Simulation summary

## pristine NiO(100), recoil ejection of O from the surface, single trajectory, topmost O bonded to 5 Ni atoms of the slab and given 7.579 eV of kinetic energy along the outward normal, 1.38 nm² supercell, T = 0 K
r2SCAN molecular dynamics results
gain in potential energy (at 5.72 fs): 0.60 eV
gain in potential energy (at 11.86 fs): 1.98 eV
gain in potential energy (at 17.73 fs): 3.51 eV
gain in potential energy (at 26.56 fs): 5.09 eV
gain in potential energy (at 38.09 fs): 5.90 eV
gain in potential energy (at 49.83 fs): 6.29 eV

## bare W(110), reaction MoO2Cl2 → MoO2Cl* + Cl* at a full inhibitor layer of acetic acid (bound by AcOH → C2H3O2* + ½ H2; 7.4 per nm²), 1.48 nm² cell
r2SCAN+rVV10 results
remark: not checked against measurements; from a constrained structure, not a true saddle; the inhibitors move aside, over an unknown barrier
transition-state energy (relative to the separated reactants): 0.75 eV

## W in place of one Si atom 3.5 Å below the Ni-terminated δ-Ni2Si(100) surface, axes b < a < c
rev-vdW-DF2 results
remark: this method missed its lab check on pure metals; the clean slab may be magnetic; metastable, as a structure with a displaced host atom lies lower
substitution energy (W taken from solid W, Si returned to solid Si): 2.66 eV

## Si(100)-(2×1):H,OH with one of each on every dimer and all OH along the same edge of the row, surface O atom (bonded to H and Si, and to Ta of the adsorbate; 0.1 Å above the adsorbate-free surface's top heavy atom) beside intact adsorbed Ta(NMe2)5, adsorbate coverage of 0.85 per nm²
HSE06 ΔSCF on r2SCAN+rVV10 geometries results
remark: its lab check passed, but had no case like this
core-level O 1s binding energy (from the vacuum level of the adsorbate-free surface, calibrated to one measured line): 536.56 eV

## LaAlO3 with an amorphous structure, reaction La-O + NH3 → La-NH2 + H-O of one molecule with one La-O bond, one scissile bond of 2.79 Å picked for a low-energy TS, attacked La centre bearing 6 O, departing O bearing 4 La at 87°, 127° and 130° to the scissile bond
PBE0-D3(BJ) on r2SCAN+rVV10 geometries results
remark: a learned potential made the glass
calculated gap of the cell at Γ (before the molecule comes): 6.04 eV
calculated gap of the cell at Γ (with the molecule beside it, before it reacts): 6.07 eV

## the aqueous cleavage of the Si-O bond of Si(CH3)2F-OSiH3 (a cluster model of a low-k organosilicate) by HF2⁻, 3 further explicit waters, etchant at 1 mol/L, associative path
r2SCAN-D4/SMD//B3LYP-D4 results
remark: this method missed its lab check; the change with temperature is unreliable
log10 of the Eyring rate per bond in s⁻¹ (80 °C, 1 mol/L of etchant): 2.9

## CF3CHFCF3(g) dissociating to CF3CHF(g) and CF3(g), parent molecule: 1,1,1,2,3,3,3-heptafluoropropane
B2GP-PLYP-D3(BJ)//ωB97X-D3(BJ) results
remark: not checked against measurements
bond dissociation energy at 0 K: 3.83 eV

## gas-phase ion-pair formation e⁻ + Mo(MeCp)(CO)(NO) → Mo(CO)(NO)⁺ + MeCp⁻ + e⁻
ωB97M-V//ωB97X-D3(BJ) results
remark: not checked against measurements; the double hybrid and the other functionals disagree; spin-contaminated
thermochemical threshold energy at 0 K: 9.85 eV

## a-InGaO (In:Ga = 1:2), O atom (bonded to 1 In and 2 Ga at 1.89 to 2.07 Å), defect-free, melt-quenched sample 2
r2SCAN results
remark: such values missed their lab check; a learned potential made the glass
quadrupole coupling C_Q of ¹⁷O: 5.61 MHz
field-gradient asymmetry η: 0.58

## gas-phase reaction Ag(NH2) → Ag + NH2
r2SCAN-D4//PBE0-D3(BJ) results
remark: not checked against measurements
bond dissociation enthalpy at 298 K: 176.7 kJ/mol

## the reaction CH3C(O)O* → CH3CO* + O* on Ir(111)
harmonic transition-state theory on RPBE//rev-vdW-DF2 results
log10 of the forward rate constant in s⁻¹ (200 °C): -5.1
log10 of the forward rate constant in s⁻¹ (300 °C): -2.0
log10 of the forward rate constant in s⁻¹ (400 °C): 0.1
log10 of the backward rate constant in s⁻¹ (300 °C, per site at unit coverages): 2.7

## ligand redistribution Ti(CH3)Cl3(g) + SiH2Cl2(g) → TiCl4(g) + SiH2ClCH3(g)
transition-state theory with Eckart tunneling on ωB97M-V//ωB97X-D3(BJ) results
remark: not checked against measurements
log10 of the rate constant in cm³ molecule⁻¹ s⁻¹ (100 °C, high-pressure limit): -33.5
log10 of the rate constant in cm³ molecule⁻¹ s⁻¹ (200 °C, high-pressure limit): -29.8
log10 of the rate constant in cm³ molecule⁻¹ s⁻¹ (300 °C, high-pressure limit): -27.4
log10 of the rate constant in cm³ molecule⁻¹ s⁻¹ (400 °C, high-pressure limit): -25.7

## a-C:H with 36 at.% H (modeled as C96H54), one CH4 molecule
rev-vdW-DF2 on r2SCAN+rVV10 geometries results
remark: not checked against measurements; the glass is a bond-switching model; in some cells a lower path may be missing
barrier to permeation (highest point of the easiest path through the glass, relative to the free gas, median over 5 cells): 2.46 eV
barrier to diffusion (highest point of the easiest path through the glass, relative to the lowest site, median over 5 cells): 2.63 eV

## InGaZnO4 quenched into the amorphous state at 270 K ps⁻¹, Zn atom (neighbours O at 1.96, 2.10, 2.17 and 2.19 Å; H at 1.65 Å; nearest metal Ga at 2.84 Å; 1.65 Å from the defect) at interstitial H (charge -1; as H on metal; nearest metals Zn at 1.6 Å, In at 1.9 Å, Zn at 2.9 Å, In at 3.1 Å and Ga at 3.2 Å)
r2SCAN results
remark: such values missed their lab check; a learned potential made the glass; usually not the lowest form at this charge
quadrupole coupling C_Q of ⁶⁷Zn: -25.6 MHz
field-gradient asymmetry η: 0.89

## GaAs (F-43m) with C on 6.25% of the As sites (1.4×10²¹ cm⁻³), periodic array of neutral dopants, at the undoped r2SCAN lattice, no spin-orbit coupling
r2SCAN results
remark: not checked against measurements
shift of the valence band edge on doping (aligned at the host's cores): 0.047 eV
spectral weight kept by the valence band edge: 96 %
share of the valence band edge on C: 3.6 %
shift of the conduction band edge on doping (aligned at the host's cores): -0.185 eV
spectral weight kept by the conduction band edge: 93 %
share of the conduction band edge on C: 4.8 %

## the reaction CHCCHCHC* → CCHCHC* + CH* on Si-terminated NbSi2(10-12)
rev-vdW-DF2 results
remark: this method missed its lab check; the saddle has no imaginary mode on a rigid slab; the barrier may be too low, as DFT didn't follow the whole path
activation barrier from the adsorbed reactant: 1.45 eV

## zincblende indium(III) arsenide (F-43m), Pt in an interstitial position
DD-RSH-CAM results
remark: a lower state may be missing; this method missed its lab check on levels
zero phonon line (electron capture at charge +1): 0.27 eV
relaxation energy (electron capture at charge +1): 0.15 eV
mean phonon energy (electron capture at charge +1): 19 meV
lower bound on the Huang Rhys factor (electron capture at charge +1): 7.9
classical barrier to nonradiative capture (electron capture at charge +1): 0.03 eV

## c-ZrO2 (110) slab in vacuum (Fm-3m, 3 cation layers), uncovered surfaces, symmetry kept fixed
r2SCAN+rVV10 results
remark: the same calculation in HSE06 missed its lab check; keeps its phase only while its symmetry is held; the k-mesh can miss a band edge
ionisation energy (from the bulk band edge, mean of both faces): 5.60 eV

## the gas-phase reaction WHCl4 → WCl3 + HCl
PBE0-D3(BJ) results
magnitude of the transition state's imaginary frequency: 465 cm-1
W-H distance in the transition state (breaking bond): 2.484 Å
W-Cl distance in the transition state (breaking bond): 2.717 Å
Cl-H distance in the transition state (forming bond): 1.306 Å

## the reaction CH3* → CH2* + H* on N-terminated ε-TaN(10-11)
harmonic transition-state theory on rev-vdW-DF2 results
remark: this method missed its lab check on barriers
log10 of the forward rate constant in s⁻¹ (200 °C): 7.3
log10 of the forward rate constant in s⁻¹ (300 °C): 8.1
log10 of the forward rate constant in s⁻¹ (400 °C): 8.7
log10 of the backward rate constant in s⁻¹ (300 °C, per site at unit coverages): 2.4

## hydroxylated bixbyite In2O3(111), with 3.4 bridging OH per nm², reaction O-H* + SiH(NMe2)3 → O-SiH(NMe2)2* + HNMe2 (first ligand exchange), 1.78 nm² cell
transition-state theory on rev-vdW-DF2//r2SCAN+rVV10 results
remark: r2SCAN+rVV10 missed its lab check on barriers
log10 of the rate constant of crossing the barrier in s⁻¹ (from the adsorbed state, 100 °C): 3.5
log10 of the rate constant of crossing the barrier in s⁻¹ (from the adsorbed state, 200 °C): 5.3
log10 of the rate constant of crossing the barrier in s⁻¹ (from the adsorbed state, 300 °C): 6.4
log10 of the rate constant of crossing the barrier in s⁻¹ (from the adsorbed state, 400 °C): 7.2

## the reaction CCHCHCCHCO* → CHCCHCHC* + CO* on Rh(211)
harmonic transition-state theory on rev-vdW-DF2 results
remark: this method missed its lab check on barriers
log10 of the forward rate constant in s⁻¹ (200 °C): 7.8
log10 of the forward rate constant in s⁻¹ (300 °C): 8.9
log10 of the forward rate constant in s⁻¹ (400 °C): 9.6
log10 of the backward rate constant in s⁻¹ (300 °C, per site at unit coverages): 0.5

## CH2CH* → CH2* + CH* on Al/Co-terminated CoAl(110)
harmonic transition-state theory on RPBE//rev-vdW-DF2 results
log10 of the forward rate constant in s⁻¹ (200 °C): 0.0
log10 of the forward rate constant in s⁻¹ (300 °C): 2.3
log10 of the forward rate constant in s⁻¹ (400 °C): 4.0
log10 of the backward rate constant in s⁻¹ (300 °C, per site at unit coverages): 2.8

## gas-phase dissociative electron attachment e⁻ + tBu-dad → (CH3)3CNCHCNC(CH3)3 + H⁻, parent molecule: 1,4-di-tert-butyl-1,4-diazabutadiene
r2SCAN-D4//ωB97X-D3(BJ) results
remark: not checked against measurements
thermochemical threshold energy at 0 K: 3.03 eV